First-principles data

Calculations on the (100) surface of Ba2Ca2SbBiS (I4mm) (10.4 Å film) with mBEEF yield an ionisation energy of 3.09 eV.
With r²SCAN+rVV10, we obtain for Zn substituting for Ga (site 1 of 3) in Ga3Al4N7 (Cm) (1 in 6) a substitutional energy of 2.76 eV.